compound  case  theory  remark  result
bare Co(0001) slab  surface Co atom (bonded to 9 Co, and to Si of the adsorbate; level with the adsorbate-free surface's top heavy atom; one of 2 alike) beside the adsorbed product of the step SiH2Cl* → SiH2* + Cl* (earlier: SiH2Cl2 dissociates at its bond to Cl), adsorbate coverage of 1.19 per nm²  r²SCAN ΔSCF on r²SCAN+rVV10 geometries  its lab check passed, but had no case like this; the product may have lower forms; about the mean of a spin-split line  ΔE_B(Co 2p3/2) relative to the substrate line -0.05 eV; initial-state contribution to the Co 2p3/2 core-level shift relative to the substrate peak -0.13 eV; ΔBE_final(Co 2p3/2) vs. substrate peak 0.08 eV
adsorbate-free (111) surface of CoSi2 with Si/Co/Si as its top three atomic layers  surface Co atom (bonded to 7 Si, and to Al of the adsorbate; 0.5 Å below the adsorbate-free surface's top heavy atom) beside reacted AlMeCl2 (split into AlCl2 (on Co) and CH3 (on Si)), adsorbate coverage of 0.91 per nm²  PBEsol ΔSCF on r²SCAN+rVV10 geometries  its lab check passed, but had no case like this; other products may be lower  ΔE_B(Co 2p3/2) relative to the substrate line -0.06 eV
bare Rh(111) slab  Co atom (in C5H5Co; bonded to 5 C, and to 3 Rh of the surface) of the adsorbed product of the step Co(C5H5)(CO)* → Co(C5H5)* + CO* (earlier: CoCp(CO)2 dissociates at its bond to CO), adsorbate coverage of 1.01 per nm²  PBEsol ΔSCF on r²SCAN+rVV10 geometries  not checked against measurements; may be in another magnetic state; the product may have lower forms; less sure for a transition metal in a compound  core-level Co 2p3/2 binding-energy shift (relative to Co bonded to 7 C in gaseous CoCp(CO)2, after adding the adsorbate-free surface's work function) -2.79 eV
uncovered, distorted (100) face of TaN in its cubic phase  Co atom (bonded to 5 C; one of 2 alike) of intact adsorbed dicobalt hexacarbonyl tert-butylacetylene, adsorbate coverage of 0.65 per nm²  RPBE ΔSCF on r²SCAN+rVV10 geometries  not checked against measurements; the thin slab distorts; the surface is metastable, as it has a lower form; a lower magnetic state wasn't used; partly dissociated, with a bond stretched by over 18%; the slab is probably too thin, so it may be 0.4 eV off; less sure for a transition metal in a compound  core-level Co 2p3/2 binding-energy shift (relative to Co bonded to 5 C and Co in gaseous CCTBA, after adding the adsorbate-free surface's work function) -3.63 eV